Computed values

## AlMe2Cl adsorbed on α-quartz SiO2(0001) with 9.7 F per nm², coverage 0.70 per nm², reacted: split into AlCH3FCl (with F from the surface, on F) and CH3 (on Si), 1 Al-C bond opened
r2SCAN+rVV10 results
remark: not checked against measurements; counts from the monomer, though the vapour can be largely dimers; other products may be lower
energy of reactive adsorption from the gas phase, negative for exothermic adsorption: -1.32 eV